DFT results

At the transition-state theory on optB88-vdW//r2SCAN+rVV10 level, the reaction [C2H5O]* + HfCl4 → Cl* + [C2H5O]HfCl3 at a full inhibitor layer of ethanol (bound by EtOH → C2H5O* + ½ H2; 6.7 per nm²), less one molecule per cell, on W (110), bare (1.48 nm² periodic slab, gas held at 10 Pa) (remark: not checked against measurements; from a constrained structure, not a true saddle; the reference layer relaxed to a lower form; the top may be a constrained point on the way into the layer; with estimated vibrations) shows a log10 k_fwd (k_fwd in s⁻¹, adsorbed reactant) at 250 °C of 1.0. According to transition-state theory on rev-vdW-DF2//r2SCAN+rVV10, the reaction SiHCl3(g) + H* → SiHCl2* + HCl(g) (exchange with a surface group; the two bonds swap partners) at a surface Si atom at a step's edge on Si(001)-(2×1):H with non-rebonded SB steps (slab model with a 4.73 nm² lateral cell) (remark: not checked against measurements) has a log10 of the surface reaction rate constant in s⁻¹, starting from the adsorbed state, at 800 °C of 2.3. According to LAK ΔSCF on r2SCAN geometries, an O atom (bonded to 2 Hf at 2.00 to 2.03 Å and 1 Ti at 2.00 Å; 2.8 Å from the defect's centre; 2.0 Å into the amorphous HfO2 from the electrode's outer plane) at an O vacancy (1.8 Å into the amorphous HfO2 from the electrode's outer plane) in a stack of Ti3AlC(001)–amorphous HfO2–Ti3AlC(001) junction (remark: atoms' shifts narrowly missed their lab check; one small model of the interface; the stack's own moments are left out) has a ΔEB(O 1s) relative to the same atom in the defect-free system of -0.03 eV. At the r²SCAN level, an Zr atom occupying an Ta site in amorphous Ta4N5 (site-averaged) (remark: a learned potential made the glass) shows an atoms-in-molecules (AIM) charge on Zr of 2.02 e, a Bader region volume of the Zr atom of 11.9 Å³, a Zr magnetic moment of 0.0 Bohr magnetons and a nearest-neighbour distance from Zr of 2.13 Å. At the PBEsol ΔSCF on r2SCAN+rVV10 geometries level, a surface Ni atom (bonded to 6 Al and 4 Ni, and to Cl and Ga of the adsorbate; 0.1 Å below the adsorbate-free surface's top heavy atom) beside reacted GaCl3 (split into Cl2Ga (on Al and Ni) and Cl (on Al and Ni)) on bare NiAl(110) (coverage 1.08 per nm²) (remark: its lab check passed, but had no case like this; other products may be lower) shows a Ni 2p3/2 BE (vs. EF, one-point calibration to experiment) of 852.54 eV and a binding energy offset of the nickel 2p3/2 photoemission peak from the substrate's own peak of -0.33 eV. At the HSE06 on r2SCAN+rVV10 geometries level, wurtzite GaN with Sc on 66.7% of the cation sites (stress-free, one quasi-random Sc32Ga16N48 cell, lowest unconstrained path found for polarization reversal in 48 formula units) (remark: not checked against measurements) shows a polarization reversal barrier of 6.9 meV per formula unit. At the CCSD(T)//ωB97X-D3(BJ) level, the gas-phase dissociative ionization e⁻ + BFBr2 → BFBr + Br⁺ + 2 e⁻ (remark: not checked against measurements) shows a thermodynamic threshold (T = 0 K) of 15.94 eV. According to ωB97M-V//ωB97X-D3(BJ), the Al(OH) + F⁻ channel of DEA to gaseous AlF(OH) (remark: not checked against measurements) has a thermodynamic threshold (T = 0 K) of 1.08 eV. At the RPBE level, substitutional vanadium next to a single vacancy in Al (Fm-3m, #225) (minimum-energy geometry along the jump path) (remark: the same calculation in PBEsol missed its lab check) shows a relaxation volume of -11.6 Å³. According to RPBE, a 4-atom Au cluster on Ru(0001), with a full layer of H in fcc hollows (most stable configuration found, no reaction with the surface) (remark: the same calculation in r2SCAN+rVV10 missed its lab check) has a formation energy per metal atom (reference: bulk metal) of 0.61 eV and a cluster binding energy per atom with respect to atoms in vacuum (> 0 if bound) of 1.84 eV. At the rev-vdW-DF2 level, NH on Si-precovered (16.1 nm⁻²), Si-terminated CoSi2(111) (slab area 1.12 × 10⁻¹⁴ cm² per cell) shows a q_Bader(ads) of -1.50 e, a work function change upon adsorption, ΔΦ of -0.27 eV and a largest harmonic frequency of the adsorbed species of 3437 cm-1. According to LDA on rescaled PBEsol geometries, the (5 5 -1) surface of RuAl (Pm-3m, #221) (unreconstructed, vicinal to (110), most stable step-edge termination (PBEsol, mid-range chemical potentials), lowest-coordinated atom 7-fold Al, excess of 0.5 Al atoms per period relative to bulk plus terraces) (remark: not checked against measurements) has a surface energy γ (chemical potentials midway between the pure elements' limits) of 2.64 J m-2. According to r2SCAN ΔSCF on r2SCAN+rVV10 geometries, a C atom (in C2H5Zn; bonded to 3 H and C) of reacted ZnEt2 (split into C2H5Zn (on Ge) and C2H5 (on Si)) on hydrogen-passivated Si0.5Ge0.5(100)-2×1 surface (one H on each dimer atom) (θ = 0.82 nm⁻²) (remark: its lab check passed, but had no case like this; one random arrangement of the alloy; other products may be lower) has a C 1s core-level binding energy (CLBE, from the surface's pre-adsorption vacuum level, aligned to one measured peak) of 289.73 eV. At the HSE level, interstitial H near the interface of SiO2 on the polar faces of GaN (3.4 Å into the amorphous SiO2 from interface 2, the N face, (000-1), of GaN against SiO2, bonded to 1 O at charge +1, bonded to 1 Ga at charge -1) (remark: one site in one model) shows a total spin moment in charge state -1 of 0.00 Bohr magnetons, a nearest-neighbour distance of the H atom (H–Ga), q = -1 of 1.538 Å and a partial charge of the hydrogen atom from intrinsic atomic orbitals, charge state -1 of -0.17 e. According to RPBE//rev-vdW-DF2, the reaction MoCp2* + H* → Mo(Cp)* + CpH* on Si-terminated tetragonal MoSi2(112) (remark: this method puts whole depositions too far uphill) has a surface reaction energy ΔE, each adsorbate in its own cell of -2.35 eV. At the HSE06 on r2SCAN geometries level, an H atom (neighbours Zn at 1.68 Å (which has 3 O), Zn at 1.75 Å (3 O); nearest O at 2.90 and 2.93 Å) at an O vacancy holding one H (charge 0; as H on metal; the missing O was bonded to 1 Ga and 2 Zn; nearest metals Zn at 1.8 Å, Zn at 2.1 Å, Zn at 2.7 Å, Zn at 2.8 Å and Ga at 2.8 Å) in amorphous gallium-zinc oxide (1:5 Ga:Zn) (remark: not checked against measurements; a learned potential made the glass; the structure isn't a minimum in HSE06; this form is never the stable one in HSE06) shows an A_iso(¹H) of 4.5 MHz, a principal ¹H hyperfine coupling constant of least magnitude of 3.4 MHz, a ¹H hyperfine coupling tensor principal component (intermediate in magnitude) of 4.0 MHz and a ¹H A-tensor principal value (largest by absolute value) of 6.1 MHz. According to DLPNO-CCSD(T)/CBS//B3LYP-D4 plus ωB97M-V/SMD solvation, boron–fluorine bond rupture by water in [B(OH)2F–F]⁻(aq) (3 further explicit waters, in pure water, dissociative path) (remark: this method missed its lab check) has a free energy of the pre-reaction complex with respect to the isolated reactants at 25 °C of 14.5 kJ/mol, a Gibbs energy of the first transition state relative to the separated reactants (B-F breaks, 25 °C) of 62.8 kJ/mol, a relative Gibbs free energy of the intermediate at 25 °C (bond broken and not replaced, separated reactants = 0) of 27.9 kJ/mol, a G(TS2) − ΣG(isolated reactants) for the B–O bond-forming step at 25 °C of 64.4 kJ/mol and a free energy of the product complex with respect to the isolated reactants at 25 °C of 39.3 kJ/mol. According to GGA-PBEsol, the coincidence interface of Mo(110) with N-terminated wurtzite AlN(000-1) (coincidence-site match of 6:5 surface cells, θ = 19.5°, AlN strain 1.4%, -0.6%) (remark: the same calculation in r2SCAN missed its lab check; an idealized interface) has a work of adhesion, Wad of 4.54 J m-2. At the optB88-vdW//rev-vdW-DF2 level, the reaction Al(N(CH3)2)* + H* → Al* + HN(CH3)2* on Al/Ir-terminated IrAl(110) (remark: this method puts whole depositions too far uphill) shows a surface reaction energy ΔE, each adsorbate in its own cell of 0.78 eV. According to ωB97M-V//ωB97X-D3(BJ), the gas-phase dissociative ionization e⁻ + GaCl3(OH2) → GaCl3 + H2O⁺ + 2 e⁻ (remark: not checked against measurements) has a thermodynamic threshold (T = 0 K) of 13.28 eV. At the LAK ΔSCF on r2SCAN geometries level, an O atom (neighbours Ga at 1.79 Å (which has 4 O), Zn at 1.93 Å (4 O), Zn at 1.99 Å (4 O); 3.57 Å from the defect) at an O vacancy holding one H (charge +1; as H on metal; the missing O was bonded to 1 In, 2 Ga and 1 Zn; nearest metals Ga at 1.8 Å, Zn at 1.9 Å, In at 2.6 Å, Ga at 2.9 Å and Ga at 3.3 Å) in amorphous indium gallium zinc oxide with an atomic ratio of In:Ga:Zn = 1:3:6 (remark: not checked against measurements; a learned potential made the glass; includes a lasting rearrangement of the glass; without the cell's charged background, about 0.2 eV higher per unit of positive charge) shows an O 1s core-level shift (CLS) from the mean O binding energy in the pristine film of -0.55 eV. At the r²SCAN level, an O atom (bonded to 2 In and 1 Ga; 3.81 Å from the defect) at an O vacancy holding one H (charge +1; as H on metal; the missing O was bonded to 1 In, 1 Ga and 1 Zn; nearest metals In at 2.1 Å, Zn at 2.4 Å, Ga at 3.3 Å, In at 3.5 Å and Zn at 3.7 Å) in a-InGaZnO4 (low density, 5.24 g/cc) (remark: not checked against measurements; a learned potential made the glass; includes a lasting rearrangement of the glass; without the cell's charged background, about 0.2 eV higher per unit of positive charge; with the core hole its sign may differ) shows a ΔEB(O 1s, initial state) with respect to the pristine-film O average of -0.38 eV and an initial-state O 1s core-level shift (CLS) from the same atom's binding energy in the pristine structure of 0.05 eV. At the ωB97M-V//ωB97X-D3(BJ) level, gaseous LuI3 (name: lutetium triiodide) (remark: not checked against measurements; probably a little low, as the bonds to iodine come out too short) shows a vertical EA of 1.52 eV and a VDE (anion) of 1.76 eV. According to GGA-PBEsol, the band of the antisymmetric Si-O stretch of O bonded to two Si (the higher in wavenumber of 2 such; one mode per cell) on trimethylsilylated α-cristobalite SiO2(101) (2.4 OSiMe3/nm², 2.4 OH/nm²) (computational cell 1.6 nm² in area) (remark: one of several forms of this termination) has a mean length of the bonds involved in the stretch of 1.632 Å.